Computed values

## C-site B complexed with H in the vicinity of the interface between SiO$_{2}$ and basal-plane 4H-SiC, depth 3.8 Å in the 4H-SiC, SiO$_{2}$ on Si-face (0001), interface 1
hybrid DFT (HSE06) results
remark: one site in one model; shallow levels aren't counted; the passivant doesn't stay bonded at the defect
stable charge state at the VBM of 4H-SiC: 0.00 e
stable charge state at the CBM of 4H-SiC: -2 e